{"formula": "bare TiN(100)", "case": "WOCl4 adsorbed on a full inhibitor layer of aniline (bound by aniline → C6H6N* + ½ H2; 4.5 per nm²), less one molecule per cell,, 1.78 nm² cell", "xc": "transition-state theory on optB88-vdW//r²SCAN+rVV10", "remark": "not checked against measurements; with estimated vibrations", "Arrhenius activation energy of molecular desorption (400 °C) [eV]": 3.23, "log10 of the rate constant of molecular desorption in s⁻¹ (250 °C)": -12.4, "log10 of the rate constant of molecular desorption in s⁻¹ (400 °C)": -5.4, "log10 of the rate constant of molecular desorption in s⁻¹ (550 °C)": -1.0}
{"formula": "θ-TaN(0001) surface with NH at full coverage in place of the next N layer", "case": "MoF6 adsorbed, 0.89 nm² surface unit cell", "xc": "transition-state theory on r²SCAN+rVV10", "remark": "not checked against measurements; includes a rearrangement of the surface", "Arrhenius activation energy of molecular desorption (250 °C) [eV]": 1.78, "log10 of the prefactor of molecular desorption in s⁻¹ (250 °C)": 16.6, "log10 of the rate constant of molecular desorption in s⁻¹ (150 °C)": -4.7, "log10 of the rate constant of molecular desorption in s⁻¹ (250 °C)": -0.6, "log10 of the rate constant of molecular desorption in s⁻¹ (350 °C)": 2.1, "log10 of the rate constant of molecular desorption in s⁻¹ (450 °C)": 4.1}
{"formula": "Ru (10-10), bare", "case": "bis(ethylcyclopentadienyl)ruthenium adsorbed on a full inhibitor layer of (dimethylamino)trimethylsilane (bound by SiMe3(NMe2) → SiC5H14N* + ½ H2; 2.2 per nm²), less one molecule per cell,, 0.92 nm² surface unit cell", "xc": "transition-state theory on rev-vdW-DF2//r²SCAN+rVV10", "remark": "not checked against measurements; crowded by its periodic images; its electronic state is in doubt; r2SCAN+rVV10's magnetism here may be an artefact; with estimated vibrations", "Arrhenius activation energy of molecular desorption (250 °C) [eV]": 1.03, "log10 of the rate constant of molecular desorption in s⁻¹ (150 °C)": 5.9, "log10 of the rate constant of molecular desorption in s⁻¹ (250 °C)": 8.3, "log10 of the rate constant of molecular desorption in s⁻¹ (350 °C)": 9.9}
{"formula": "Mo(110), with half a layer of O in threefold hollows (2×1)", "case": "MoCl5 adsorbed, 1.12 nm² cell", "xc": "transition-state theory on rev-vdW-DF2//r²SCAN+rVV10", "remark": "not checked against measurements; includes a rearrangement of the surface; the adsorbed molecule has a nearly broken bond", "Arrhenius activation energy of molecular desorption (250 °C) [eV]": 2.56, "log10 of the rate constant of molecular desorption in s⁻¹ (150 °C)": -12.8, "log10 of the rate constant of molecular desorption in s⁻¹ (250 °C)": -6.9, "log10 of the rate constant of molecular desorption in s⁻¹ (350 °C)": -3.0, "log10 of the rate constant of molecular desorption in s⁻¹ (450 °C)": -0.2}
{"formula": "W (110), bare", "case": "(diisopropylamino)silane adsorbed on a full inhibitor layer of aniline (bound by aniline → C6H6N* + ½ H2; 2.7 per nm²), 1.48 nm² surface unit cell", "xc": "transition-state theory on optB88-vdW//r²SCAN+rVV10", "remark": "not checked against measurements; the inhibitors move aside, over an unknown barrier; with estimated vibrations", "Arrhenius activation energy of molecular desorption (250 °C) [eV]": 1.49, "log10 of the rate constant of molecular desorption in s⁻¹ (150 °C)": 0.9, "log10 of the rate constant of molecular desorption in s⁻¹ (250 °C)": 4.4, "log10 of the rate constant of molecular desorption in s⁻¹ (350 °C)": 6.7}
{"formula": "H-capped silicon (100)-(2×1) surface, one H on each atom of the dimers", "case": "bis(acetylacetonato)dioxomolybdenum adsorbed, 2.36 nm² surface unit cell", "xc": "transition-state theory on HSE06-D3(BJ)//r²SCAN+rVV10", "remark": "not checked against measurements", "Arrhenius activation energy of molecular desorption (250 °C) [eV]": 0.92, "log10 of the rate constant of molecular desorption in s⁻¹ (150 °C)": 6.9, "log10 of the rate constant of molecular desorption in s⁻¹ (250 °C)": 9.0, "log10 of the rate constant of molecular desorption in s⁻¹ (350 °C)": 10.4, "log10 of the rate constant of molecular desorption in s⁻¹ (450 °C)": 11.4}
{"formula": "a-HfO2 with 6.7 F/nm²", "case": "MoCl5 adsorbed on a full inhibitor layer of (dimethylamino)trimethylsilane (bound by SiMe3(NMe2) + F* → C2H6N* + SiC3H9F; 2.5 per nm²), 1.19 nm² surface unit cell", "xc": "transition-state theory on rev-vdW-DF2//r²SCAN+rVV10", "remark": "not checked against measurements; one patch of a glass that a learned potential made; the slab has a lower form; with estimated vibrations", "Arrhenius activation energy of molecular desorption (400 °C) [eV]": 0.64, "log10 of the rate constant of molecular desorption in s⁻¹ (250 °C)": 10.3, "log10 of the rate constant of molecular desorption in s⁻¹ (400 °C)": 11.8, "log10 of the rate constant of molecular desorption in s⁻¹ (550 °C)": 12.6}
{"formula": "methyl-functionalized amorphous SiO2 (model of SiOCH) with 2.8 Si-CH3/nm² and 1.4 OH/nm²", "case": "hydridodimethylaluminium adsorbed on a full inhibitor layer of (dimethylamino)trimethylsilane (bound by SiMe3(NMe2) + H* → SiC3H9* + C2H7N; 0.7 per nm²), 1.45 nm² surface unit cell", "xc": "transition-state theory on rev-vdW-DF2//r²SCAN+rVV10", "remark": "not checked against measurements; one patch of a glass that a learned potential made; the slab may have a lower form; with estimated vibrations", "Arrhenius activation energy of molecular desorption (250 °C) [eV]": 0.72, "log10 of the rate constant of molecular desorption in s⁻¹ (150 °C)": 10.5, "log10 of the rate constant of molecular desorption in s⁻¹ (250 °C)": 12.1}
{"formula": "hydroxylated monoclinic ZrO2(-111), with 4.5 bridging OH per nm², carrying the product of Mo(C6H6)2 → Mo(C6H6)* + C6H6", "case": "H2 adsorbed, 1.33 nm² surface unit cell", "xc": "transition-state theory on HSE06-D3(BJ)//r²SCAN+rVV10", "remark": "not checked against measurements; the precursor's own reaction is doubtful", "Arrhenius activation energy of molecular desorption (250 °C) [eV]": 0.05, "log10 of the rate constant of molecular desorption in s⁻¹ (150 °C)": 12.5, "log10 of the rate constant of molecular desorption in s⁻¹ (250 °C)": 12.7, "log10 of the rate constant of molecular desorption in s⁻¹ (350 °C)": 12.7, "log10 of the rate constant of molecular desorption in s⁻¹ (450 °C)": 12.8}
{"formula": "hydroxylated rutile SnO2(110), with 4.7 terminal OH and 4.7 bridging OH per nm²", "case": "tricarbonyl(trimethylenemethane)ruthenium adsorbed, 1.29 nm² surface unit cell", "xc": "transition-state theory on r²SCAN+rVV10", "remark": "not checked against measurements; sensitive to the slab's thickness", "Arrhenius activation energy of molecular desorption (250 °C) [eV]": 0.44, "log10 of the prefactor of molecular desorption in s⁻¹ (250 °C)": 16.9, "log10 of the rate constant of molecular desorption in s⁻¹ (150 °C)": 11.6, "log10 of the rate constant of molecular desorption in s⁻¹ (250 °C)": 12.6}
{"formula": "wurtzite ZnO(0001) surface hydroxylated with 5.6 OH/nm² at bridging sites", "case": "(cyclopentadienyl)tris(dimethylamido)hafnium adsorbed, 1.08 nm² surface unit cell", "xc": "transition-state theory on rev-vdW-DF2//r²SCAN+rVV10", "remark": "not checked against measurements; a lower, reacted state exists; includes a rearrangement of the surface; the adsorbed molecule has a nearly broken bond; the polar slab has an unscreened field", "Arrhenius activation energy of molecular desorption (250 °C) [eV]": 1.75, "log10 of the rate constant of molecular desorption in s⁻¹ (150 °C)": 2.1, "log10 of the rate constant of molecular desorption in s⁻¹ (250 °C)": 6.1, "log10 of the rate constant of molecular desorption in s⁻¹ (350 °C)": 8.7, "log10 of the rate constant of molecular desorption in s⁻¹ (450 °C)": 10.7}
{"formula": "wz-CoO(0001) with 5.7 bridging OH nm⁻², as a model of the native oxide on cobalt", "case": "MoO2Cl2 adsorbed on a full inhibitor layer of aniline (bound by aniline + OH* → C6H6N* + H2O; 3.6 per nm²), 1.40 nm² surface unit cell", "xc": "transition-state theory on rev-vdW-DF2//r²SCAN+rVV10", "remark": "not checked against measurements; this method nearly closes the oxide's gap; with estimated vibrations", "Arrhenius activation energy of molecular desorption (400 °C) [eV]": 1.83, "log10 of the rate constant of molecular desorption in s⁻¹ (250 °C)": 0.2, "log10 of the rate constant of molecular desorption in s⁻¹ (400 °C)": 4.2, "log10 of the rate constant of molecular desorption in s⁻¹ (550 °C)": 6.7}
{"formula": "Cu (111), bare", "case": "SiH3(NSi2H6) adsorbed on a full inhibitor layer of butanethiol (bound by BuSH → C4H9S* + ½ H2; 6.1 per nm²), less one molecule per cell,, 1.48 nm² surface unit cell", "xc": "transition-state theory on r²SCAN+rVV10", "remark": "not checked against measurements; with estimated vibrations", "Arrhenius activation energy of molecular desorption (250 °C) [eV]": 0.36, "log10 of the prefactor of molecular desorption in s⁻¹ (250 °C)": 16.1, "log10 of the rate constant of molecular desorption in s⁻¹ (150 °C)": 11.8, "log10 of the rate constant of molecular desorption in s⁻¹ (250 °C)": 12.6}
{"formula": "a-InGaZnO4 (6.9 OH/nm²)", "case": "methoxo(methyl)bis(methylcyclopentadienyl)hafnium adsorbed, 1.16 nm² surface unit cell", "xc": "transition-state theory on rev-vdW-DF2//r²SCAN+rVV10", "remark": "not checked against measurements; one patch of a glass that a learned potential made; the slab has a lower form", "Arrhenius activation energy of molecular desorption (250 °C) [eV]": 1.21, "log10 of the rate constant of molecular desorption in s⁻¹ (150 °C)": 7.7, "log10 of the rate constant of molecular desorption in s⁻¹ (250 °C)": 10.5, "log10 of the rate constant of molecular desorption in s⁻¹ (350 °C)": 12.3}
{"formula": "amorphous MoO3 with 4.1 OH/nm² (model of the native oxide on Mo)", "case": "MoO2Cl2 adsorbed on a full inhibitor layer of bis(dimethylamino)dimethylsilane (bound by SiMe2(NMe2)2 + H* → SiC4H12N* + C2H7N; 2.0 per nm²), less one molecule per cell,, 1.46 nm² surface unit cell", "xc": "transition-state theory on optB88-vdW//r²SCAN+rVV10", "remark": "not checked against measurements; one patch of a glass that a learned potential made; with estimated vibrations", "Arrhenius activation energy of molecular desorption (400 °C) [eV]": 0.70, "log10 of the rate constant of molecular desorption in s⁻¹ (250 °C)": 9.7, "log10 of the rate constant of molecular desorption in s⁻¹ (400 °C)": 11.2, "log10 of the rate constant of molecular desorption in s⁻¹ (550 °C)": 12.1}
{"formula": "amorphous Si3N4 with 4.3 × 10¹⁴ F/cm² and 4.3 × 10¹⁴ NH/cm²", "case": "bis(ethylcyclopentadienyl)ruthenium adsorbed, 1.16 nm² surface unit cell", "xc": "transition-state theory on r²SCAN+rVV10", "remark": "not checked against measurements; crowded by its periodic images; one patch of a glass that a learned potential made; the slab has a lower form", "Arrhenius activation energy of molecular desorption (250 °C) [eV]": 0.76, "log10 of the prefactor of molecular desorption in s⁻¹ (250 °C)": 17.3, "log10 of the rate constant of molecular desorption in s⁻¹ (150 °C)": 8.2, "log10 of the rate constant of molecular desorption in s⁻¹ (250 °C)": 10.0, "log10 of the rate constant of molecular desorption in s⁻¹ (350 °C)": 11.1, "log10 of the rate constant of molecular desorption in s⁻¹ (450 °C)": 12.0}
{"formula": "disordered RuO2 layer on Ru(0001), with 3.8 OH per nm² (a model of ruthenium's native oxide)", "case": "bis(ethylcyclopentadienyl)ruthenium adsorbed on a full inhibitor layer of pyridine (bound by pyridine → pyridine*; 1.9 per nm²), 1.57 nm² cell", "xc": "transition-state theory on optB88-vdW//r²SCAN+rVV10", "remark": "not checked against measurements; its electronic state is in doubt; one patch of a glass that a learned potential made; the reference layer relaxed to a lower form; with estimated vibrations", "Arrhenius activation energy of molecular desorption (250 °C) [eV]": 1.28, "log10 of the rate constant of molecular desorption in s⁻¹ (150 °C)": 3.0, "log10 of the rate constant of molecular desorption in s⁻¹ (250 °C)": 5.9, "log10 of the rate constant of molecular desorption in s⁻¹ (350 °C)": 7.9}
{"formula": "Cu2O(100) with 5.6 bridging OH per nm² (a model of copper's native oxide), carrying the product of O-H* + MoOF4 → O-MoOF3* + HF", "case": "H2 adsorbed, 1.43 nm² cell", "xc": "transition-state theory on HSE06-D3(BJ)//r²SCAN+rVV10", "remark": "not checked against measurements; its electronic state is in doubt; the precursor's own reaction is doubtful", "Arrhenius activation energy of molecular desorption (250 °C) [eV]": 0.02, "log10 of the rate constant of molecular desorption in s⁻¹ (150 °C)": 12.4, "log10 of the rate constant of molecular desorption in s⁻¹ (250 °C)": 12.5, "log10 of the rate constant of molecular desorption in s⁻¹ (350 °C)": 12.5, "log10 of the rate constant of molecular desorption in s⁻¹ (450 °C)": 12.5}
{"formula": "Rh (111), bare", "case": "HfCl4 adsorbed on a full inhibitor layer of (dimethylamino)trimethylsilane (bound by SiMe3(NMe2) → SiC5H14N* + ½ H2; 2.0 per nm²), 0.99 nm² surface unit cell", "xc": "transition-state theory on rev-vdW-DF2//r²SCAN+rVV10", "remark": "not checked against measurements; it binds more strongly between the inhibitors; its electronic state is in doubt; r2SCAN+rVV10's magnetism here may be an artefact; with estimated vibrations", "Arrhenius activation energy of molecular desorption (250 °C) [eV]": 0.51, "log10 of the rate constant of molecular desorption in s⁻¹ (150 °C)": 10.4, "log10 of the rate constant of molecular desorption in s⁻¹ (250 °C)": 11.6, "log10 of the rate constant of molecular desorption in s⁻¹ (350 °C)": 12.4}
{"formula": "4H-SiC(0001), with one OH on each top Si atom", "case": "(1-ethyl-1,4-cyclohexadiene)(ethylbenzene)ruthenium adsorbed, 0.98 nm² cell", "xc": "transition-state theory on optB88-vdW//r²SCAN+rVV10", "remark": "not checked against measurements; crowded by its periodic images; on the hexagonally stacked one of this polytype's two terraces", "Arrhenius activation energy of molecular desorption (250 °C) [eV]": 1.04, "log10 of the rate constant of molecular desorption in s⁻¹ (150 °C)": 5.7, "log10 of the rate constant of molecular desorption in s⁻¹ (250 °C)": 8.1, "log10 of the rate constant of molecular desorption in s⁻¹ (350 °C)": 9.7, "log10 of the rate constant of molecular desorption in s⁻¹ (450 °C)": 10.8}
{"formula": "a-Al2O3 with 7.2 F/nm²", "case": "HfCl4 adsorbed on a full inhibitor layer of aniline (bound by aniline → aniline*; 0.9 per nm²), 1.11 nm² surface unit cell", "xc": "transition-state theory on optB88-vdW//r²SCAN+rVV10", "remark": "not checked against measurements; one patch of a glass that a learned potential made; the slab has a lower form; with estimated vibrations", "Arrhenius activation energy of molecular desorption (250 °C) [eV]": 1.29, "log10 of the rate constant of molecular desorption in s⁻¹ (150 °C)": 2.7, "log10 of the rate constant of molecular desorption in s⁻¹ (250 °C)": 5.7, "log10 of the rate constant of molecular desorption in s⁻¹ (350 °C)": 7.7}